- Sc2TaNbO8 in C2: vdW-DF-cx (remark: doubtful: it includes the strain energy of another functional's geometry) formation energy per atom -3.34 eV atom⁻¹
- NbHfTaC3 in Imm2: PET-OMAD-S (machine-learned potential) formation energy per atom -0.81 eV atom⁻¹
- Si2GeP4 in Imma: WC formation energy per atom 0.07 eV atom⁻¹
- ordered Zn0.25Cd0.75O in Pm-3m: DFT (r2SCAN) formation energy per atom -1.25 eV atom⁻¹
- CaHfO3 in R3c: DFT (r2SCAN) (remark: doubtful: two programs disagree under PBEsol) formation energy per atom -3.64 eV atom⁻¹ [measured: CaHfO3 (Pnma): formation enthalpy = -433 kcal/mol (298 K)]
- Cd2Mg5O7 in R3m: DFT (r2SCAN) formation energy per atom -2.32 eV atom⁻¹
- LiSrP in P-6m2: DFT-PBEsol formation energy per atom -0.93 eV atom⁻¹
- Ti4CoPd in Cmmm: RPA@r2SCAN formation energy per atom -0.33 eV atom⁻¹
- W3Se2Te4 in P3m1: r2SCAN+rVV10 formation energy per atom -0.22 eV atom⁻¹
- Pb4SeTe3 in Cmmm: mBEEF formation energy per atom -0.44 eV atom⁻¹
- ordered Mg0.25Cd0.75Se in P-43m: PET-OMAD-S (machine-learned potential) formation energy per atom -0.73 eV atom⁻¹
- Rh3P3ICl5 in P31m: rVV10 formation energy per atom -0.81 eV atom⁻¹
- GaAl3P3As in Amm2: MACE-MPA-0 (machine-learned potential) formation energy per atom -0.55 eV atom⁻¹
- CdAl4N4Te in R3m: LAK (remark: doubtful: it includes the strain energy of another functional's geometry) formation energy per atom -1.09 eV atom⁻¹
- CsVS3 in C222_1: hybrid DFT (HSE06) formation energy per atom -1.07 eV atom⁻¹
- BaCa3Se4 in P4/mmm: DFT-PBEsol formation energy per atom -1.99 eV atom⁻¹
- BiAg2GaS4 in I-4: DFT-PBEsol formation energy per atom -0.33 eV atom⁻¹
- YAgSe2 in P2/m: LAK (remark: doubtful: it includes the strain energy of another functional's geometry) formation energy per atom -1.38 eV atom⁻¹
- Cs4AuLiAs2 in C2/m: AM05 formation energy per atom -0.43 eV atom⁻¹
- LaPdGe2Si in I4mm: OFR2 formation energy per atom -0.72 eV atom⁻¹
- CrNi4 in I4/m: BEEF-vdW formation energy per atom 0.01 eV atom⁻¹
- TiAgAl6 in P4/mmm: DFT (r2SCAN) formation energy per atom -0.13 eV atom⁻¹
- PbB2S3F2 in P31m: r2SCAN+rVV10 formation energy per atom -1.42 eV atom⁻¹
- chalcopyrite AgAlS2 in I-42d: r2SCAN+D3(BJ)-ATM formation energy per atom -0.96 eV atom⁻¹